crystal, space group, theory, result
AlFeRu₂, P4/mmm, DFT (r2SCAN), calculated energy band gap 0.00 eV
WFeSr₂O₆, P-1, r²SCAN+U shifted to the HSE06 gap, "long-wavelength refractive index 2.23; high-frequency dielectric constant 4.95; real part of the complex refractive index at 589 nm 2.51; long-wavelength birefringence 0.054; double refraction for 589 nm light 0.217; E_onset (direct absorption, α = 1/μm) 2.21 eV"